Relaxed structures from a DFT study of an N vacancy near the interface of Si3N4 on the polar faces of GaN

They can include metastable forms and reference structures, such as a clean host or a free molecule. Learned potentials proposed many of the starting structures, and made any amorphous part.

A reaction's end (Ga75H23N145Si50, charge +1), relaxed in r2SCAN:
293
Lattice="11.4786 0 0 -0.4415 11.4701 0 -0.2932 -0.2245 23.9293" pbc="T T T"
H 7.255 10.292 0.022
N 10.162 1.231 0.448
N 0.034 6.629 0.545
N 9.185 4.405 0.689
N 1.688 0.429 0.843
N 6.996 1.963 0.802
N 3.843 2.712 0.844
N 0.764 3.565 0.841
N 6.135 4.979 0.771
N 2.169 8.854 0.836
N 10.54 9.633 0.788
N 4.307 11.087 0.78
N 3.059 5.773 0.87
N 8.306 7.353 0.931
N 5.267 8.076 0.9
N 7.421 10.399 1.012
Ga 8.74 2.497 1.256
Ga 9.234 10.969 1.321
Ga 6.533 0.269 1.449
Ga 0.406 1.677 1.362
Ga 5.695 3.169 1.413
Ga 10.952 4.873 1.423
Ga 4.753 6.259 1.42
Ga 1.785 7.027 1.369
Ga 10.136 7.838 1.353
Ga 0.843 10.18 1.39
Ga 3.375 0.898 1.456
Ga 2.586 4.083 1.47
Ga 7.848 5.559 1.467
Ga 3.918 9.335 1.495
Ga 7.001 8.611 1.564
N 0.356 1.734 3.342
N 8.798 2.498 3.276
N 10.967 4.827 3.345
N 10.106 7.84 3.317
N 9.221 10.931 3.303
N 6.535 0.189 3.405
N 3.474 0.941 3.408
N 5.655 3.254 3.374
N 2.57 3.996 3.413
N 7.876 5.543 3.388
N 4.815 6.311 3.392
N 1.692 7.084 3.357
N 3.909 9.357 3.417
N 0.815 10.117 3.366
N 7.004 8.607 3.47
Ga 1.682 0.443 3.989
Ga 10.092 1.229 3.995
Ga 7.013 1.989 3.96
Ga 3.901 2.727 4.028
Ga 0.802 3.502 3.999
Ga 9.211 4.261 3.987
Ga 6.103 5.023 4.023
Ga 3.023 5.801 3.985
Ga -0.052 6.595 4.02
Ga 8.352 7.329 4.021
Ga 2.121 8.855 4.025
Ga 10.531 9.64 3.979
Ga 7.457 10.421 4.012
Ga 5.23 8.078 4.061
Ga 4.345 11.151 4.056
N 7.006 1.976 5.935
N 9.214 4.265 5.944
N 10.527 9.635 5.945
N 1.685 0.443 5.968
N 10.092 1.209 5.964
N 3.9 2.731 5.981
N 0.807 3.499 5.96
N 6.115 5.022 5.969
N 3.018 5.797 5.954
N -0.068 6.572 5.971
N 8.342 7.334 5.967
N 5.227 8.088 6
N 2.126 8.865 5.98
N 7.455 10.403 5.97
N 4.342 11.15 6.003
Ga 6.558 0.198 6.598
Ga 3.443 0.954 6.62
Ga 0.379 1.719 6.622
Ga 8.762 2.479 6.584
Ga 5.672 3.231 6.589
Ga 2.576 4.012 6.596
Ga 10.98 4.778 6.594
Ga 7.883 5.543 6.567
Ga 4.782 6.29 6.596
Ga 1.709 7.075 6.599
Ga 10.102 7.866 6.604
Ga 7.005 8.614 6.583
Ga 3.892 9.362 6.611
Ga 0.803 10.139 6.628
Ga 9.217 10.897 6.619
N 8.758 2.478 8.542
N 5.664 3.222 8.545
N 7.879 5.554 8.515
N 4.785 6.276 8.547
N 7 8.612 8.538
N 6.545 0.181 8.566
N 3.439 0.951 8.581
N 0.387 1.712 8.601
N 2.576 4.004 8.559
N 10.992 4.778 8.557
N 1.708 7.075 8.551
N 10.107 7.885 8.563
N 3.887 9.345 8.556
N 0.803 10.13 8.613
N 9.219 10.886 8.593
Ga 9.203 4.28 9.12
Ga 6.12 5.003 9.147
Ga -0.062 6.588 9.149
Ga 8.341 7.341 9.129
Ga 5.228 8.069 9.132
Ga 10.087 1.212 9.195
Ga 6.99 1.966 9.186
Ga 3.894 2.734 9.211
Ga 0.836 3.494 9.234
Ga 3.012 5.784 9.191
Ga 2.13 8.848 9.222
Ga 7.44 10.389 9.19
Ga 4.315 11.131 9.174
Ga 1.702 0.427 9.285
Ga 10.538 9.642 9.309
N 10.065 1.226 11.141
N 9.196 4.317 11.051
N 6.131 4.97 11.106
N 3.006 5.784 11.141
N -0.068 6.611 11.091
N 8.352 7.356 11.067
N 5.239 8.035 11.073
N 4.271 11.084 11.116
N 6.989 1.951 11.158
N 3.889 2.74 11.171
N 0.833 3.501 11.24
N 2.14 8.82 11.188
N 7.423 10.386 11.168
N 1.708 0.405 11.276
N 10.533 9.674 11.395
Ga 10.965 4.823 11.63
Ga 6.466 0.151 11.72
Ga 8.767 2.541 11.698
Ga 7.86 5.588 11.68
Ga 4.794 6.242 11.699
Ga 6.987 8.579 11.682
Ga 3.929 9.275 11.74
Ga 5.658 3.203 11.77
Ga 1.69 7.035 11.796
Ga 10.082 7.818 11.848
Ga 3.483 0.951 11.865
Ga 0.35 1.692 11.862
Ga 2.605 4.035 11.92
Ga 9.116 10.996 11.87
Ga 0.925 10.088 12.021
H 0.195 1.51 13.4
H 3.76 1.125 13.453
N 8.928 2.961 13.549
N 6.085 0.02 13.553
N 10.79 5.173 13.57
N 8.095 5.762 13.613
N 5.013 6.103 13.598
N 6.969 8.273 13.574
H 9.775 9.376 13.633
N 1.421 7.114 13.733
N 4.054 8.688 13.743
N 2.942 4.283 13.794
N 8.985 0.081 13.942
N 5.56 3.144 13.854
H -0.024 4.501 14.019
N 1.537 9.797 13.981
H 6.533 3.38 14.081
Si 9.155 4.557 14.082
Si 8.335 7.373 14.12
H 4.266 9.628 14.119
Si -0.173 6.759 14.237
Si 5.477 7.611 14.193
H 10.002 9.606 14.304
Si 4.549 4.65 14.352
H 0.445 2.651 14.455
Si 2.391 8.345 14.496
H 9.285 11.089 14.491
Si 5.553 1.346 14.575
Si 6.935 11.229 14.629
Si 8.8 1.753 14.736
N 0.542 3.41 15.136
N 7.214 1.416 15.297
Si 2.175 3.903 15.263
Si 0.915 10.617 15.28
N 1.517 0.824 15.514
N 9.207 4.338 15.746
N 10.69 10.657 15.718
N 3.37 2.74 15.845
N 8.524 7.915 15.779
N 4.639 0.451 15.909
N 10.086 1.845 15.92
N 5.718 7.654 15.899
N 6.59 10.193 15.912
N -0.392 6.806 15.972
N 4.706 4.836 16.081
Si 10.613 3.462 16.179
N 2.818 8.043 16.171
Si -0.107 0.819 16.305
Si 3.018 1.182 16.294
H 9.043 5.121 16.366
N 1.95 5.262 16.382
Si 7.057 8.617 16.413
Si 9.821 7.606 16.886
Si 4.396 7.925 16.904
N 1.319 10.048 16.914
Si 5.271 10.871 16.924
Si 4.537 3.346 16.985
H 6.417 2.066 17.059
Si 3.445 5.398 17.198
Si 0.506 5.752 17.15
Si -0.33 10.217 17.336
N 4.267 9.57 17.534
N 11.077 4.22 17.608
Si 2.532 9.166 17.618
N 5.691 2.361 17.718
H 6.816 6.042 17.818
N 2.592 1.363 17.936
N 10.319 8.923 17.935
N -0.128 0.335 18.024
N 9.397 6.446 18.057
N 4.071 6.697 18.096
N 7.119 8.77 18.128
N 6.859 0.124 18.167
N 3.488 4.008 18.192
H 2.069 0.616 18.365
N 0.606 6.758 18.567
H 8.727 2.146 18.706
Si 7.929 5.992 18.779
Si 2.672 2.739 18.945
Si 7.383 10.367 18.872
N 9.651 2.211 19.125
Si 10.066 3.888 19.058
Si 5.916 1.279 19.152
N 8.362 4.432 19.327
N 2.114 8.847 19.338
Si 10.369 0.692 19.439
Si 10.568 6.517 19.357
N 8.988 10.676 19.498
Si 10.112 9.297 19.648
Si 6.511 8.127 19.705
Si 4.284 6.275 19.825
N 4.98 -0.063 19.945
Si 1.606 7.268 19.942
N 1.295 3.029 19.968
N 3.818 2.304 20.123
N 10.935 4.988 20.066
N 5.431 4.902 20.163
N 7.505 6.86 20.23
N 2.566 5.861 20.264
N 9.898 7.768 20.305
N 4.904 7.925 20.258
N 6.647 9.754 20.302
N 6.41 2.478 20.364
Si 7.121 4.045 20.436
N 2.148 0.319 20.51
Si 1.127 4.655 20.618
N -0.023 9.889 20.592
Si 1.725 10.064 20.589
Si 3.782 0.742 20.798
Si 4.903 3.368 20.761
Si 4.787 9.737 20.799
N 10.995 0.932 21.145
Si 1.135 1.597 21.062
H -0.382 10.702 21.111
Si 8.697 7.367 21.466
H 0.163 8.231 21.517
N 0.703 7.366 21.555
N 3.145 9.875 21.674
Si 7.266 10.094 21.91
N 8.368 0.284 22.143
N 7.368 4.306 22.173
N 0.774 4.83 22.323
N 8.21 8.745 22.309
N 4.524 3.636 22.418
N 9.549 6.026 22.36
N 5.537 10.147 22.395
H 7.566 0.822 22.495
N 4.086 0.938 22.474
Si 9.806 1.258 22.511
N 1.682 2.302 22.542
N 10.125 3.033 22.522
H 5.499 6.12 22.569
Si -0.162 6.238 22.653
Si 8.972 4.395 22.842
Si 0.385 3.352 23.049
Si 5.792 4.723 22.952
Si 4.059 10.825 22.96
Si 3.435 2.404 23.052
H 1.933 8.628 23.743
H 10.177 9.393 23.696
H 7.959 7.276 23.849
H 5.012 7.903 23.809

A reaction's end (Ga75H23N145Si50, charge +1), relaxed in r2SCAN:
293
Lattice="11.4786 0 0 -0.4415 11.4701 0 -0.2932 -0.2245 23.9293" pbc="T T T"
H 7.243 10.304 0.024
N 10.159 1.23 0.447
N 0.031 6.628 0.55
N 9.184 4.403 0.689
N 1.685 0.431 0.846
N 6.993 1.965 0.801
N 3.839 2.712 0.844
N 0.761 3.564 0.842
N 6.132 4.981 0.768
N 2.165 8.856 0.836
N 10.537 9.634 0.788
N 4.305 11.088 0.783
N 3.055 5.775 0.87
N 8.304 7.355 0.931
N 5.264 8.078 0.898
N 7.417 10.403 1.013
Ga 8.738 2.499 1.252
Ga 9.231 10.972 1.318
Ga 6.529 0.273 1.449
Ga 0.402 1.677 1.362
Ga 5.692 3.171 1.41
Ga 10.95 4.874 1.423
Ga 4.751 6.261 1.415
Ga 1.783 7.028 1.369
Ga 10.133 7.839 1.352
Ga 0.839 10.182 1.389
Ga 3.373 0.899 1.456
Ga 2.583 4.084 1.468
Ga 7.846 5.561 1.462
Ga 3.915 9.337 1.494
Ga 6.998 8.614 1.56
N 0.353 1.742 3.342
N 8.795 2.506 3.274
N 10.966 4.834 3.346
N 10.104 7.848 3.318
N 9.218 10.939 3.302
N 6.531 0.198 3.404
N 3.471 0.948 3.408
N 5.652 3.261 3.371
N 2.568 4.002 3.413
N 7.874 5.551 3.385
N 4.812 6.317 3.388
N 1.689 7.09 3.357
N 3.905 9.365 3.415
N 0.811 10.124 3.367
N 7 8.614 3.468
Ga 1.679 0.452 3.986
Ga 10.089 1.238 3.991
Ga 7.011 1.998 3.958
Ga 3.9 2.734 4.027
Ga 0.8 3.51 3.999
Ga 9.21 4.268 3.983
Ga 6.099 5.03 4.017
Ga 3.021 5.808 3.982
Ga -0.054 6.604 4.019
Ga 8.349 7.337 4.018
Ga 2.118 8.863 4.022
Ga 10.527 9.648 3.977
Ga 7.453 10.43 4.004
Ga 5.225 8.084 4.055
Ga 4.341 11.159 4.054
N 7.005 1.991 5.934
N 9.215 4.278 5.94
N 10.524 9.65 5.947
N 1.683 0.459 5.965
N 10.089 1.226 5.96
N 3.9 2.744 5.981
N 0.804 3.512 5.96
N 6.111 5.034 5.963
N 3.016 5.808 5.952
N -0.07 6.587 5.973
N 8.34 7.348 5.968
N 5.219 8.098 5.992
N 2.123 8.877 5.976
N 7.45 10.42 5.961
N 4.339 11.163 6.002
Ga 6.554 0.214 6.595
Ga 3.442 0.968 6.619
Ga 0.376 1.733 6.622
Ga 8.76 2.495 6.584
Ga 5.67 3.246 6.59
Ga 2.575 4.024 6.595
Ga 10.979 4.792 6.592
Ga 7.879 5.552 6.557
Ga 4.78 6.3 6.592
Ga 1.709 7.087 6.596
Ga 10.1 7.881 6.601
Ga 6.994 8.632 6.566
Ga 3.888 9.376 6.607
Ga 0.806 10.155 6.618
Ga 9.21 10.917 6.606
N 8.757 2.504 8.542
N 5.665 3.241 8.548
N 7.875 5.566 8.502
N 4.785 6.288 8.544
N 6.979 8.639 8.515
N 6.541 0.203 8.563
N 3.439 0.969 8.58
N 0.384 1.728 8.602
N 2.576 4.018 8.556
N 10.995 4.8 8.557
N 1.712 7.09 8.55
N 10.103 7.909 8.574
N 3.88 9.364 8.55
N 0.812 10.154 8.603
N 9.207 10.918 8.579
Ga 9.206 4.305 9.121
Ga -0.053 6.605 9.145
Ga 8.307 7.361 9.083
Ga 5.214 8.084 9.125
Ga 10.081 1.239 9.199
Ga 6.991 1.985 9.188
Ga 3.896 2.752 9.213
Ga 0.837 3.512 9.235
Ga 6.123 5.019 9.154
Ga 3.014 5.795 9.193
Ga 2.13 8.864 9.224
Ga 7.432 10.407 9.184
Ga 4.313 11.147 9.172
Ga 1.705 0.449 9.287
Ga 10.541 9.699 9.262
N 8.305 7.396 11.011
N 10.056 1.254 11.143
N 9.212 4.356 11.052
N 6.15 4.992 11.119
N 3.006 5.789 11.138
N -0.069 6.661 11.111
N 5.212 8.043 11.061
N 4.271 11.099 11.113
N 6.998 1.971 11.162
N 3.898 2.756 11.171
N 0.833 3.525 11.235
N 2.137 8.834 11.189
N 7.417 10.402 11.158
N 1.711 0.425 11.281
N 10.541 9.749 11.369
Ga 10.978 4.86 11.646
Ga 10.044 7.923 11.582
Ga 6.467 0.169 11.718
Ga 8.772 2.584 11.706
Ga 7.884 5.631 11.681
Ga 4.793 6.249 11.708
Ga 6.942 8.608 11.683
Ga 3.923 9.292 11.748
Ga 5.667 3.22 11.776
Ga 1.715 7.052 11.83
Ga 3.489 0.97 11.864
Ga 0.346 1.714 11.858
Ga 2.607 4.043 11.926
Ga 9.098 11.026 11.883
Ga 0.935 10.104 12.027
H 9.171 8.443 13.283
H 0.189 1.531 13.395
N 6.091 0.001 13.548
H 3.776 1.125 13.453
N 8.932 3.021 13.557
N 10.893 5.18 13.593
N 8.276 5.928 13.567
N 5.001 6.081 13.609
N 6.809 8.31 13.568
H 10.703 7.736 13.749
N 2.946 4.228 13.804
N 1.64 7.008 13.775
N 4.04 8.709 13.759
N 9.013 0.028 13.925
N 5.572 3.133 13.857
H 0.035 4.449 13.992
N 1.509 9.745 13.972
H 6.545 3.366 14.089
Si 9.218 4.638 14.089
Si 8.241 7.557 14.08
H 4.298 9.64 14.124
Si 5.404 7.6 14.219
Si 0.068 6.694 14.341
Si 4.545 4.623 14.359
H 0.459 2.619 14.483
Si 2.432 8.336 14.509
H 9.314 11.017 14.482
Si 5.561 1.327 14.57
Si 6.949 11.205 14.621
Si 8.814 1.759 14.708
N 0.559 3.369 15.173
N 7.237 1.4 15.268
Si 2.187 3.868 15.283
Si 0.887 10.579 15.261
N 1.519 0.787 15.498
N 9.232 4.371 15.747
N 10.661 10.631 15.676
N 8.53 7.935 15.765
N 4.649 0.433 15.908
N 10.081 1.838 15.903
N 3.382 2.709 15.855
N 5.706 7.645 15.918
N 6.596 10.185 15.92
N -0.327 6.75 16.032
N 4.714 4.81 16.086
Si 10.614 3.451 16.185
N 2.823 8.036 16.197
Si -0.116 0.798 16.275
Si 3.016 1.151 16.291
H 9.094 5.142 16.388
N 1.963 5.227 16.405
Si 7.056 8.606 16.425
Si 9.838 7.579 16.864
Si 4.396 7.92 16.938
N 1.293 10.019 16.9
Si 5.276 10.859 16.93
Si 4.546 3.32 16.991
H 6.432 2.047 17.069
Si 3.464 5.378 17.208
Si 0.525 5.706 17.2
Si -0.361 10.196 17.305
N 11.077 4.182 17.631
Si 2.518 9.162 17.617
N 4.261 9.571 17.552
N 5.703 2.341 17.724
H 6.816 6.03 17.818
N 2.582 1.341 17.933
N 10.315 8.898 17.925
N -0.151 0.315 17.996
N 9.399 6.431 18.049
N 4.082 6.676 18.113
N 7.113 8.754 18.137
N 6.866 0.11 18.174
N 3.502 3.985 18.201
H 2.04 0.603 18.356
N 0.616 6.727 18.605
H 8.725 2.123 18.688
Si 7.931 5.98 18.776
Si 2.675 2.718 18.945
Si 7.386 10.349 18.878
N 9.636 2.187 19.134
Si 10.059 3.863 19.072
Si 5.923 1.262 19.161
N 8.359 4.419 19.328
N 2.112 8.836 19.343
Si 10.366 0.671 19.428
Si 10.564 6.495 19.361
N 8.992 10.653 19.497
Si 10.118 9.277 19.638
Si 6.511 8.112 19.714
Si 4.286 6.261 19.84
N 4.985 -0.076 19.955
N 1.301 3.018 19.971
Si 1.611 7.257 19.963
N 3.821 2.286 20.123
N 10.925 4.966 20.079
N 5.434 4.887 20.172
N 7.508 6.846 20.231
N 2.572 5.849 20.284
N 9.901 7.751 20.305
N 4.905 7.912 20.272
N 6.648 9.74 20.309
N 6.411 2.465 20.372
Si 7.119 4.035 20.439
N 2.146 0.308 20.513
Si 1.126 4.643 20.623
N -0.024 9.876 20.589
Si 1.723 10.053 20.59
Si 3.781 0.726 20.802
Si 4.904 3.352 20.763
Si 4.788 9.725 20.805
N 10.994 0.922 21.139
Si 1.134 1.586 21.063
H -0.389 10.687 21.107
Si 8.699 7.356 21.467
H 0.164 8.226 21.529
N 0.707 7.363 21.574
N 3.145 9.868 21.678
Si 7.267 10.081 21.914
N 8.37 0.272 22.143
N 7.367 4.3 22.176
N 0.773 4.822 22.328
N 8.212 8.732 22.313
N 4.521 3.627 22.419
N 9.55 6.018 22.365
N 5.538 10.137 22.403
H 7.566 0.811 22.489
N 4.083 0.93 22.477
Si 9.805 1.25 22.504
N 1.678 2.293 22.544
N 10.122 3.025 22.522
H 5.495 6.115 22.565
Si -0.161 6.232 22.659
Si 8.971 4.389 22.842
Si 5.789 4.718 22.947
Si 0.381 3.344 23.05
Si 4.059 10.819 22.963
Si 3.432 2.398 23.052
H 1.928 8.629 23.743
H 10.175 9.394 23.695
H 7.958 7.284 23.848
H 5.009 7.908 23.807

A reaction's end (Ga75H23N145Si50, charge +1), relaxed in HSE06:
293
Lattice="11.4786 0 0 -0.4415 11.4701 0 -0.2932 -0.2245 23.9293" pbc="T T T"
H 7.259 10.288 0.023
N 10.163 1.23 0.448
N 0.031 6.629 0.539
N 9.186 4.405 0.685
N 6.998 1.961 0.822
N 3.844 2.711 0.84
N 0.765 3.565 0.836
N 6.135 4.979 0.767
N 2.168 8.854 0.843
N 10.54 9.633 0.797
N 4.309 11.083 0.774
N 1.688 0.429 0.863
N 3.058 5.773 0.89
N 8.308 7.354 0.934
N 5.268 8.074 0.907
N 7.422 10.396 1.012
Ga 8.742 2.497 1.257
Ga 9.233 10.968 1.325
Ga 0.407 1.678 1.363
Ga 5.695 3.17 1.413
Ga 10.953 4.872 1.417
Ga 4.755 6.258 1.424
Ga 1.782 7.026 1.371
Ga 10.137 7.837 1.357
Ga 0.842 10.179 1.4
Ga 6.534 0.264 1.451
Ga 3.38 0.897 1.454
Ga 2.585 4.078 1.471
Ga 7.849 5.559 1.463
Ga 3.919 9.334 1.498
Ga 7.002 8.61 1.569
N 0.355 1.735 3.344
N 8.8 2.498 3.278
N 10.968 4.826 3.341
N 10.106 7.839 3.322
N 9.22 10.93 3.307
N 6.535 0.185 3.407
N 3.477 0.939 3.408
N 5.655 3.254 3.375
N 2.57 3.993 3.414
N 7.877 5.542 3.386
N 4.817 6.309 3.396
N 1.69 7.083 3.36
N 3.91 9.357 3.42
N 0.814 10.115 3.374
N 7.005 8.605 3.474
Ga 1.683 0.443 3.987
Ga 10.092 1.228 3.997
Ga 7.014 1.987 3.956
Ga 3.902 2.725 4.029
Ga 0.802 3.502 4
Ga 9.213 4.261 3.986
Ga 6.104 5.021 4.025
Ga 3.023 5.799 3.982
Ga -0.052 6.593 4.021
Ga 8.352 7.326 4.024
Ga 2.122 8.854 4.028
Ga 10.53 9.638 3.983
Ga 7.458 10.419 4.015
Ga 5.23 8.077 4.063
Ga 4.345 11.149 4.059
N 7.007 1.974 5.934
N 9.214 4.263 5.944
N 10.526 9.633 5.949
N 1.686 0.443 5.967
N 10.092 1.208 5.966
N 3.901 2.73 5.982
N 0.806 3.499 5.96
N 6.116 5.021 5.97
N 3.019 5.795 5.953
N -0.068 6.57 5.973
N 8.343 7.332 5.97
N 5.228 8.086 6.002
N 2.127 8.863 5.982
N 7.455 10.401 5.973
N 4.342 11.148 6.005
Ga 6.559 0.197 6.599
Ga 3.444 0.952 6.62
Ga 0.379 1.718 6.62
Ga 8.761 2.478 6.583
Ga 5.672 3.23 6.588
Ga 2.576 4.011 6.594
Ga 10.979 4.776 6.594
Ga 7.883 5.541 6.569
Ga 4.782 6.288 6.596
Ga 1.71 7.072 6.598
Ga 10.102 7.864 6.606
Ga 7.005 8.612 6.585
Ga 3.893 9.36 6.613
Ga 0.804 10.138 6.626
Ga 9.217 10.896 6.62
N 8.757 2.477 8.542
N 5.664 3.221 8.545
N 7.879 5.552 8.517
N 4.785 6.274 8.548
N 6.999 8.61 8.54
N 6.546 0.179 8.567
N 3.441 0.948 8.581
N 0.387 1.71 8.599
N 2.577 4.003 8.558
N 10.991 4.776 8.557
N 1.709 7.072 8.551
N 10.107 7.882 8.566
N 3.888 9.343 8.558
N 0.803 10.128 8.61
N 9.218 10.885 8.595
Ga 9.203 4.278 9.12
Ga 6.12 5 9.148
Ga -0.06 6.585 9.147
Ga 8.339 7.339 9.13
Ga 5.229 8.066 9.134
Ga 10.087 1.211 9.192
Ga 6.99 1.964 9.185
Ga 3.894 2.733 9.21
Ga 0.837 3.493 9.231
Ga 3.012 5.782 9.192
Ga 2.13 8.846 9.22
Ga 7.439 10.387 9.192
Ga 4.317 11.128 9.176
Ga 1.702 0.424 9.28
Ga 10.539 9.642 9.304
N 10.065 1.224 11.139
N 9.197 4.314 11.053
N 6.133 4.966 11.107
N 3.006 5.784 11.143
N -0.067 6.607 11.091
N 8.351 7.353 11.07
N 5.241 8.031 11.077
N 4.275 11.078 11.118
N 6.989 1.949 11.157
N 3.89 2.738 11.169
N 0.834 3.502 11.234
N 2.139 8.818 11.186
N 7.422 10.384 11.173
N 1.707 0.401 11.268
N 10.533 9.674 11.395
Ga 10.964 4.819 11.629
Ga 6.466 0.152 11.723
Ga 8.767 2.539 11.697
Ga 7.862 5.584 11.682
Ga 4.796 6.237 11.702
Ga 6.988 8.576 11.687
Ga 3.928 9.269 11.738
Ga 5.657 3.199 11.77
Ga 1.687 7.035 11.799
Ga 10.084 7.819 11.823
Ga 3.482 0.946 11.86
Ga 0.353 1.691 11.851
Ga 2.607 4.034 11.918
Ga 9.116 10.995 11.865
Ga 0.927 10.087 12.018
H 3.729 1.113 13.449
H 0.205 1.513 13.396
N 8.929 2.957 13.547
N 6.091 0.04 13.559
N 10.792 5.169 13.57
N 8.103 5.757 13.613
N 5.019 6.091 13.601
N 6.972 8.261 13.579
H 9.76 9.366 13.641
N 1.401 7.126 13.732
N 4.051 8.677 13.742
N 2.939 4.285 13.796
N 8.986 0.085 13.949
N 5.557 3.136 13.864
H -0.024 4.503 14.021
N 1.54 9.8 13.981
H 6.527 3.379 14.087
Si 9.162 4.552 14.078
Si 8.337 7.362 14.13
H 4.263 9.612 14.121
Si -0.191 6.761 14.234
Si 5.476 7.601 14.193
H 9.982 9.604 14.313
Si 4.543 4.643 14.358
H 0.454 2.649 14.466
Si 2.384 8.344 14.495
H 9.286 11.092 14.496
Si 5.57 1.357 14.59
Si 6.938 11.237 14.635
Si 8.808 1.756 14.74
N 0.548 3.41 15.143
N 7.224 1.42 15.308
Si 2.177 3.911 15.269
Si 0.92 10.617 15.281
N 1.523 0.823 15.519
N 9.21 4.33 15.741
N 10.696 10.661 15.714
N 3.37 2.747 15.844
N 8.52 7.911 15.783
N 4.646 0.466 15.91
N 10.098 1.846 15.918
N 5.716 7.654 15.898
N 6.589 10.196 15.912
N -0.402 6.802 15.97
N 4.696 4.838 16.086
Si 10.618 3.463 16.177
N 2.817 8.043 16.17
Si -0.097 0.82 16.304
Si 3.023 1.189 16.294
H 9.043 5.109 16.363
N 1.944 5.264 16.389
Si 7.053 8.619 16.41
Si 9.818 7.603 16.888
Si 4.396 7.928 16.901
N 1.318 10.046 16.912
Si 5.273 10.877 16.923
Si 4.53 3.349 16.989
H 6.407 2.06 17.062
Si 0.493 5.753 17.149
Si 3.438 5.402 17.201
Si -0.33 10.217 17.333
N 4.263 9.573 17.522
N 11.07 4.227 17.606
Si 2.532 9.164 17.61
N 5.68 2.359 17.718
H 6.816 6.051 17.824
N 2.59 1.372 17.932
N 10.317 8.923 17.929
N -0.126 0.334 18.021
N 9.399 6.444 18.06
N 4.067 6.702 18.095
N 7.114 8.775 18.125
N 6.847 0.127 18.167
N 3.489 4.014 18.199
H 2.066 0.624 18.359
N 0.602 6.762 18.563
H 8.721 2.157 18.748
Si 7.932 5.996 18.783
Si 2.678 2.74 18.949
Si 7.377 10.372 18.867
N 9.662 2.218 19.122
Si 10.068 3.896 19.055
Si 5.9 1.286 19.152
N 8.364 4.437 19.332
N 2.117 8.846 19.331
Si 10.373 0.695 19.436
Si 10.569 6.522 19.359
N 8.986 10.681 19.488
Si 10.108 9.302 19.637
Si 6.511 8.13 19.701
Si 4.282 6.28 19.82
N 4.982 -0.064 19.945
Si 1.603 7.268 19.932
N 1.305 3.036 19.972
N 3.829 2.295 20.116
N 10.94 4.992 20.064
N 5.429 4.906 20.172
N 7.503 6.863 20.229
N 2.564 5.866 20.258
N 9.893 7.775 20.302
N 4.904 7.93 20.251
N 6.648 9.756 20.298
N 6.409 2.488 20.357
Si 7.116 4.057 20.436
N 2.146 0.323 20.502
Si 1.131 4.663 20.616
N -0.02 9.893 20.575
Si 1.727 10.066 20.575
Si 3.781 0.732 20.8
Si 4.906 3.366 20.761
Si 4.789 9.743 20.792
N 10.999 0.934 21.145
Si 1.139 1.603 21.059
H -0.377 10.705 21.094
N 0.692 7.361 21.536
Si 8.694 7.37 21.462
H 0.148 8.221 21.489
N 3.149 9.889 21.66
Si 7.268 10.093 21.905
N 8.377 0.278 22.146
N 7.368 4.308 22.172
N 0.773 4.83 22.32
N 8.203 8.741 22.307
N 4.525 3.631 22.416
N 9.547 6.026 22.354
N 5.538 10.148 22.387
H 7.573 0.819 22.479
N 4.082 0.936 22.473
Si 9.811 1.255 22.514
N 1.683 2.304 22.54
N 10.126 3.031 22.525
H 5.491 6.115 22.568
Si -0.168 6.234 22.643
Si 8.973 4.395 22.84
Si 5.791 4.719 22.947
Si 3.434 2.403 23.049
Si 0.384 3.352 23.044
Si 4.062 10.826 22.953
H 10.18 9.393 23.708
H 5.016 7.9 23.819
H 1.93 8.632 23.753
H 7.965 7.282 23.854
